{"formula": "V2W", "sg": "I4/mmm, tetragonal", "case": "neutral oxygen in an interstitial position, simulation box of 27 atoms", "xc": "r²SCAN", "DOS within ~0.4 eV of E_F [states/eV per atom]": 0.920}
{"formula": "V2Pt2S3Se5", "sg": "Cm, monoclinic", "xc": "rVV10", "remark": "doubtful: it relaxed to a cell whose proportions differ from the given one's by over 8%", "DOS within ~0.4 eV of E_F [states/eV per atom]": 0.448, "spin polarization ratio near the Fermi energy [%]": 53.48, "largest single-site spin moment (m_max) [Bohr magnetons]": 0.995}
{"formula": "TaTi2C2Si", "sg": "P-3m1, trigonal", "xc": "PBEsol", "DOS within ~0.4 eV of E_F [states/eV per atom]": 0.273}
{"formula": "BaPd8P2", "sg": "C2/m", "xc": "r²SCAN", "DOS within ~0.4 eV of E_F [states/eV per atom]": 0.401}
{"formula": "Mg3LaRh8", "sg": "Cm, monoclinic", "case": "neutral magnesium antisite on the rhodium site (site 4 of 4), simulation box of 36 atoms", "xc": "r²SCAN", "DOS within ~0.4 eV of E_F [states/eV per atom]": 0.763}
{"formula": "Y6RhZn5", "sg": "Cmmm, orthorhombic", "xc": "optPBE-vdW", "DOS within ~0.4 eV of E_F [states/eV per atom]": 0.705}
{"formula": "B2 CoGa", "case": "substitutional tin on the cobalt site, 1-in-16 replacement", "xc": "rev-vdW-DF2", "DOS within ~0.4 eV of E_F [states/eV per atom]": 0.579, "spin polarization ratio near the Fermi energy [%]": 9.80, "total magnetization of the cell [Bohr magnetons]": 5.834, "largest single-site spin moment (m_max) [Bohr magnetons]": 0.508}
{"formula": "Pd3In7", "sg": "Im-3m", "case": "As substituting for Pd, 1 in 12", "xc": "HSE06", "remark": "doubtful", "DOS within ~0.4 eV of E_F [states/eV per atom]": 0.212}
{"formula": "ordered WTe0.25S1.75", "sg": "Pm, monoclinic", "xc": "rVV10", "DOS within ~0.4 eV of E_F [states/eV per atom]": 0.276, "excess enthalpy over a mechanical mixture of Pmn21 WTe2 and Pmn21 WS2 [meV/atom]": -4.849}
{"formula": "Cr2GaC MAX phase", "case": "substitutional yttrium on the chromium site, 1-in-16 replacement", "xc": "BEEF-vdW", "remark": "doubtful", "DOS within ~0.4 eV of E_F [states/eV per atom]": 0.753, "spin polarization ratio near the Fermi energy [%]": 18.11, "total magnetization of the cell [Bohr magnetons]": 8.123, "largest single-site spin moment (m_max) [Bohr magnetons]": 1.656}
{"formula": "BaRh6Si4", "sg": "P-6m2, hexagonal", "case": "substitutional lead on the silicon site (9-fold site), 1-in-12 replacement", "xc": "BEEF-vdW", "DOS within ~0.4 eV of E_F [states/eV per atom]": 0.400}
{"formula": "HfNi6Sn", "sg": "P4/mmm", "case": "Ga substituting for Sn, 1 in 4", "xc": "rev-vdW-DF2", "remark": "doubtful: the average over energy may be far from the value at the Fermi level itself, and can even change the other way", "DOS within ~0.4 eV of E_F [states/eV per atom]": 0.650}
{"formula": "Au2CuSn3", "sg": "Cmcm, orthorhombic", "xc": "PBEsol", "DOS within ~0.4 eV of E_F [states/eV per atom]": 0.378}
{"formula": "CaCu6As2", "sg": "P4/mmm, tetragonal", "case": "neutral copper vacancy (14-fold site), simulation box of 36 atoms", "xc": "HSE06", "DOS within ~0.4 eV of E_F [states/eV per atom]": 0.251}
{"formula": "SrAuP", "sg": "I-4m2, tetragonal", "case": "neutral oxygen in an interstitial position, simulation box of 30 atoms", "xc": "r2SCAN+D3(BJ)-ATM", "DOS within ~0.4 eV of E_F [states/eV per atom]": 0.149}
{"formula": "Sr3Au2", "sg": "R-3, rhombohedral", "case": "substitutional silver on the gold site, 1-in-12 replacement", "xc": "optB88-vdW", "DOS within ~0.4 eV of E_F [states/eV per atom]": 0.680}